HISS run on N on O's site with added H near the interface of amorphous Al2O3 on bixbyite In2O3(001), 7.2 Å into the bixbyite In2O3 from interface 1 (remark: one site in one model; the passivant doesn't stay bonded at the defect; an unsure charge correction; the same calculation in HSE06 missed its lab check) finished: +4/0 transition level above the VBM of bixbyite In2O3 = 1.74 eV